Calculated properties

* (0001) face of beta-Si$_3$N$_4$ carrying 6.0 NH$_2$ sites and 6.0 NH sites per nm², band of the rock of NH2 bonded to Si (the 2nd highest in wavenumber of 3 such; one mode per cell) at the reacting site after the step N-HfCl(NH2)2* + NH3 → N-Hf(NH2)3* + HCl (earlier: HfCl4 binds at N-H and loses Cl as HCl, then NH3 replaces the grafted group's Cl with NH2, releasing HCl (twice)), 1.5 nm² supercell: PBEsol (remark: not checked against measurements; the product may have lower forms) infrared intensity (per cell, field normal to the surface) 1.8 km/mol
* elementary step SiH$_2$I$_2$* → SiH$_2$I* + I* on the Co/Si-terminated CoSi(100) surface precovered by 1.3 iPr-amd nm⁻², 1.56 nm² cell, iPr-amd: N,N'-diisopropylacetamidinate: rev-vdW-DF2 (remark: this method missed its lab check on clean surfaces' barriers; the clean surface's cell may differ in width) energy of the transition state less that on the clean surface, both relative to the gas 0.92 eV
* Mg,Mo:HfO$_2$, orthorhombic Pbcn, 3.12% Mg + 3.12% Mo on cation sites, unstressed, disorder represented by a single Hf$_{30}$MgMoO$_{64}$ quasirandom cell: r2SCAN+rVV10 effective coordination number of Mg 5.9, mean bond length of Mg 2.105 Å, effective coordination number of Hf 5.8, mean bond length of Hf 2.077 Å, effective coordination number of Mo 5.5, mean bond length of Mo 1.903 Å
* the reaction Al(N(CH3)2)Cl* → Al(N(CH3)2)* + Cl* on Al-terminated D023-ZrAl3(110): optB88-vdW//rev-vdW-DF2 (remark: the same calculation in rev-vdW-DF2 missed its lab check) activation barrier from the adsorbed reactant 0.60 eV
* otherwise hydrogen-covered (110) surface of silicon, reaction AsH2* + H* → AsH* + H2(g) (elimination from an adsorbed fragment; the group's H leaves with the other site's H) at two bonded surface atoms (Ge-AsH2 and Ge-H), 1.25 nm² surface cell: r2SCAN+rVV10 (remark: its k-points omit Γ, so the gap may be too wide; the path's product lies well above the lowest) theoretical gap of the thin slab with its surface states (after the step, with any gaseous product gone) 1.02 eV
* diamond(100)-(2×1), with one H on each dimer atom, etch step (*C)2(*CH)CH + NF2(g) → (*C)2(*CH)C• + NHF2(g) (NF2• taking H), 1.01 nm² cell: transition-state theory on HSE06-D3(BJ)//r2SCAN+rVV10 with a ωB97M-V cluster correction (remark: r2SCAN+rVV10 missed its lab check on barriers; semilocal DFT tends to lower or remove radicals' barriers; the products lie above the transition state) log10 of the rate of crossing the barrier in s⁻¹ (from the gas at 1 Torr, per free site, 25 °C) -15.1, log10 of the rate of crossing the barrier in s⁻¹ (from the gas at 1 Torr, per free site, 250 °C) -7.6, log10 of the rate of crossing the barrier in s⁻¹ (from the gas at 1 Torr, per free site, 600 °C) -3.4, log10 of the rate constant of crossing the barrier in s⁻¹ (from the adsorbed state, 25 °C) -6.4
* monoclinic (P21/c) HfO2 with S on 1.56% of the anion sites, stress-free, Hf32O63S cell: HSE06 on r2SCAN+rVV10 geometries (remark: not checked against measurements) highest filled level relative to the polar Pca21 phase's (aligned at the anions) -0.04 eV, lowest empty level relative to the polar Pca21 phase's (aligned at the anions) -0.24 eV
* polar orthorhombic (Pca21) Hf0.5Zr0.5O2 with Er on 6.25% of the cation sites and compensating vacancies on 1.56% of the O sites, (111) film at +2% biaxial strain, one quasi-random Hf15Zr15Er2O63 cell, uniform polarization reversal through the tetragonal structure: r2SCAN+rVV10 (remark: this method missed its lab check; real films switch at far lower fields) intrinsic coercive field from the path's steepest slope (forward) 7.5 MV/cm, intrinsic coercive field from the path's steepest slope (backward) 7.0 MV/cm
* monoclinic gallium sesquioxide, tin-calcium pair ($\mathrm{Sn_{Ga}}$–$\mathrm{Ca_{Ga}}$), ground-state configuration in each charge state: HSE06 (remark: not checked against measurements) relaxation volume (charge 0) 18.2 Å³, slope of the formation energy with tensile biaxial strain in the (001) plane (charge 0) -315 meV/%, slope of the formation energy with tensile strain under uniaxial stress along [100] (charge 0) -65 meV/%
* wurtzite aluminium nitride [No. 186], manganese replacing aluminum ($\mathrm{Mn_{Al}}$), charge -1, spin 5/2, about C3v symmetry, nucleus: Al with 4 N at 1.84 to 1.91 Å, 3.08 Å from the atom with the most spin, mean of 3 alike: HSE06 quadrupole coupling eQVzz/h of ²⁷Al -4.34 MHz, field-gradient asymmetry η 0.54, net spin on the atom (in its Voronoi cell) 0.008 electrons, net s spin on the atom (in its PAW sphere) 0.001 electrons, net p spin on the atom (in its PAW sphere) 0.002 electrons, net d spin on the atom (in its PAW sphere) 0.002 electrons
* clean Mo(110), Si atom (bonded to H and Cl, and to 3 Mo of the surface) of intact adsorbed SiH3Cl, areal coverage of 0.89 per square nanometer: PBEsol ΔSCF on r2SCAN+rVV10 geometries (remark: not checked against measurements; at best metastable, as a reacted form is lower) core-level Si 2p3/2 binding-energy shift (relative to Si bonded to 3 H and Cl in gaseous SiH3Cl, after adding the adsorbate-free surface's work function) -2.55 eV
* added La atom in a-GeO$_2$, charge 0 e, most stable site in each amorphous cell, cell-averaged: r2SCAN (remark: this method missed its lab check; a learned potential made the glass; charge or spin leaves the guest in some cells) distance from La to its nearest atom 2.18 Å
* Si–O bond cleavage in Si(OH)$_2$F-OSiH$_3$ (a cluster model of SiO$_2$) by HF$_2$⁻ in aqueous solution, explicit solvation by 2 further H2O, 1 mol dm⁻³ etchant, by an associative mechanism: PBE0-D3(BJ)/SMD//B3LYP-D4 (remark: this method missed its lab check; rough, as its top isn't a saddle) Gibbs energy barrier at 25 °C (largest rise from the reactants or any minimum reached first) 33.7 kJ/mol, log10 of the Eyring rate per bond in s⁻¹ (25 °C, 1 mol/L of etchant) 6.9
* 4H-carborundum, chlorine-arsenic pair ($\mathrm{Cl_{C}}$–$\mathrm{As_{Si}}$), at the hexagonal Si site and the quasi-cubic C site, total magnetic moment 0 μB (charge +2) and 1 μB (charge +1), metastable state of charge +1: HSE06 (remark: such energies were too low in their lab check) vertical emission energy if radiative (electron capture at charge +2) 0.38 eV, vertical photoionization energy (electron release from charge +1) 1.43 eV, vertical emission energy if radiative (hole capture at charge +1) 1.71 eV, vertical photoionization energy (hole release from charge +2) 2.76 eV
* polar orthorhombic (Pca21) HfO2 with Sr on 3.12% of the cation sites and Nb on 6.25% of the cation sites, stress-free, one quasi-random Hf29Nb2SrO64 cell, uniform polarization reversal with oxygen crossing the cation planes, through Pbcm: r2SCAN+rVV10 mean travel of the anions relative to the cations 0.689 Å, effective charge of an anion over its travel -2.04 e
* CaTiO$_3$–CaZrO$_3$ perovskite superlattice with (001) orientation, (m, n) = (1, 1) cation planes, stress σ = 0, SG P21, a$_{pc}$ ≤ b$_{pc}$: LDA (remark: the same calculation in PBEsol on the r2SCAN+rVV10 structure missed its lab check) optical permittivity along a 5.27, optical permittivity along b 5.32, optical permittivity along c 5.35
* interstitial O near the a-HfO$_2$/a-InGa$_3$Zn$_2$O$_8$ interface, z = 4.1 Å into a-HfO$_2$ (z = 0 at interface 2), bonding neighbors: q = 0, 2 Hf + 1 O, and q = -2, 5 Hf: HSE06 (remark: one site in one model; not converged with the cell's size; its depth differs with its charge; this method missed its lab check) effective correlation energy U (charge -1) -0.69 eV
* aqueous-phase hydrolysis of the Ge-Si linkage by water in the Ge(SiH$_3$)(OH)$_2$-SiH$_3$ cluster representing SiGe, no extra explicit H2O, [etchant] = 1 M, direct route, no adduct: ωB97M-V/SMD//B3LYP-D4 (remark: this method missed its lab check; the change with temperature is unreliable; ωB97M-V's barriers for Ge and SiGe are far above those from measured etch rates) Gibbs energy barrier at 80 °C (largest rise from the reactants or any minimum reached first) 185.4 kJ/mol, log10 of the Eyring rate per bond in s⁻¹ (80 °C, in pure water) -14.6, Gibbs energy barrier at 160 °C (largest rise from the reactants or any minimum reached first) 192.7 kJ/mol, log10 of the Eyring rate per bond in s⁻¹ (160 °C, in pure water) -10.3
* amorphous multicomponent oxide with In, Ga and Zn cations in a mole ratio of 1:1:4, Zn atom (bonded to 4 O; to 3 O without the defect; 2.59 Å from the defect) at an O vacancy holding two H (charge +2; as one H on metal and a hydroxyl; the missing O was bonded to 1 In, 1 Ga and 2 Zn; nearest metals Ga at 1.9 Å, Zn at 2.0 Å, In at 2.6 Å, Ga at 3.3 Å and Zn at 3.5 Å): r2SCAN (remark: not checked against measurements; a learned potential made the glass; the structure isn't a minimum in HSE06; without the cell's charged background, about 0.2 eV higher per unit of positive charge; with the core hole its sign may differ) initial-state Zn 1s binding-energy shift (relative to its element's mean in the defect-free film) 0.50 eV, initial-state Zn 1s binding-energy shift (relative to the same atom without the defect) 0.06 eV
* gaseous BCl2Br, name: bromodichloroborane: binary-encounter-Bethe (BEB) theory on G0W0 levels//ωB97X-D3(BJ) (remark: not checked against measurements) electron-impact ionization rate coefficient (Maxwellian electrons, kT = 2 eV) 2.2e-16 m³/s, electron-impact ionization rate coefficient (Maxwellian electrons, kT = 3 eV) 2.2e-15 m³/s, electron-impact ionization rate coefficient (Maxwellian electrons, kT = 5 eV) 1.6e-14 m³/s, electron-impact ionization rate coefficient (Maxwellian electrons, kT = 10 eV) 8.7e-14 m³/s
* PbZrO3 [Pbam], Br on O's site, on the 4f site with 2 Zr neighbours at a mean 2.05 Å: r2SCAN with HSE06 band edges (remark: a lower state may be missing; the host's gap is unsure; the carriers probably lie mostly on the host's atoms; this method missed its lab check) transition level above valence band (+1/-1) 3.58 eV, transition level below conduction band (+1/-1) 0.27 eV
* luzonite Ga3AlAs4 [P-43m], interstitial Pt, an ordered alloy: HSE06 (remark: a lower state may be missing; this method missed its lab check on levels) emission width at 300 K (electron capture at charge +1) 0.24 eV
* an extra Rh atom in amorphous TeO2, charge 0, mean over cells: r2SCAN (remark: not checked against measurements; a learned potential made the glass; a lower path may be missing) barrier to migrate 10 Å from its lowest site 2.09 eV
* amorphous In-Ga-Zn oxide (In:Ga:Zn = 4:1:1), O atom (bonded to 3 In and 1 Ga; 3.29 Å from the defect) at an O vacancy holding one H (charge +1; as H on metal; the missing O was bonded to 2 In, 1 Ga and 1 Zn; nearest metals Ga at 1.9 Å, In at 2.3 Å, Zn at 2.5 Å, In at 2.7 Å and In at 3.9 Å): LAK on r2SCAN geometries (remark: such values missed their lab check; a learned potential made the glass) quadrupole coupling C_Q of ¹⁷O 2.79 MHz